Computed values

With r²SCAN+rVV10, we obtain for the band of the antisymmetric N-H stretch of weakly hydrogen-bonded NH2 bonded to Al (6 modes per cell) on AlN(0001) slab with its topmost Al atoms present as 75% Al–NH<sub>2</sub> and 25% Al–NH<sub>3</sub> (1.0 nm² supercell) (remark: the slab has an unscreened polarization field) a harmonic wavenumber of the lowest mode in the band of 3576 cm-1 and a harmonic vibrational frequency of the band's highest mode of 3589 cm-1.